Simulation summary

We ran r2SCAN+SOC on the (001) facet of Ge2Sn (Cmcm) (10.3-Å-thick slab passivated with hydrogen) and found that its computed band gap E_g is 0.00 eV. When As2Cu3La3Mg3P4 (Cm) is calculated with PBEsol, the computed band gap E_g is 0.43 eV. When the (110) facet of CoCuNi2 (P4/mmm) (slab thickness = 3.5 Å) is calculated with HSE12s, the computed band gap E_g is 0.00 eV. We ran PBEsol on Rh3Ni (Pm-3m) and found that its computed band gap E_g is 0.00 eV. When Pd4MgAl3 (Im-3m) is calculated with PBEsol, the computed band gap E_g is 0.00 eV. When Zr2Ti2VN5 (I4mm) is calculated with HSE06, the computed band gap E_g is 0.00 eV. We ran BEEF-vdW on Al4NbNi2Ta (Cm) and found that its computed band gap E_g is 0.00 eV. We ran r2SCAN+SOC on the (110) facet of AuFePt2 (P4/mmm) (slab thickness = 3.9 Å) and found that its computed band gap E_g is 0.00 eV. When the (110) facet of B-tantalum pentoxide (C2/c) (slab thickness = 9.1 Å) is calculated with HSEsol, the computed band gap E_g is 4.41 eV. Measurements on bulk Ta2O5 (phase not stated) find a band gap of 4.2 eV (300 K). When the (010) facet of Ag2Au3CuIn2 (Cm) (slab thickness = 6.0 Å) is calculated with HSE06, the computed band gap E_g is 0.00 eV. When Ag2STe (Cmc2_1) is calculated with r2SCAN+rVV10, the computed band gap E_g is 0.00 eV. When the (001) facet of Mo2V (Cmcm) (slab thickness = 13.0 Å) is calculated with r2SCAN+SOC, the computed band gap E_g is 0.00 eV. When Ga4Mg2Zn3 (Fmmm) is calculated with HISS, the computed band gap E_g is 0.00 eV. We ran HSE06 on cesium lead bromide (Cmcm) and found that its computed band gap E_g is 3.61 eV. We ran mBJ on O8Pb5Sn (P-1) and found that its computed band gap E_g is 3.01 eV. When AgAu2RbSe2 (C2/m) is calculated with SG4, the computed band gap E_g is 1.12 eV. When the (100) facet of MgNiSi (P4/nmm) (slab thickness = 3.8 Å) is calculated with r2SCAN+rVV10, the computed band gap E_g is 0.00 eV. When the (010) facet of AsCsZn (C2/m) (slab thickness = 6.3 Å) is calculated with HSE12s, the computed band gap E_g is 1.27 eV. When the (001) surface of CoPd2 (Immm) (4.0 Å film) is calculated with PBEsol+SOC, the computed band gap E_g is 0.00 eV. When the (101) facet of As2PdY (P4/nmm) (slab thickness = 11.1 Å) is calculated with PBEsol, the computed band gap E_g is 0.00 eV. When CdHg4Se2Te3 (R3m) is calculated with HSE06, the computed band gap E_g is 0.00 eV. We ran HSE06 on the (11-20) facet of Ag2GaSc4Zn (R-3m) (slab thickness = 7.1 Å) and found that its computed band gap E_g is 0.00 eV. When the (100) facet of In2Te (Cmcm) (slab thickness = 6.5 Å) is calculated with HSE06, the computed band gap E_g is 0.00 eV. When Hf3Mg2O10Ti (Cm) is calculated with HSE06, the computed band gap E_g is 4.99 eV.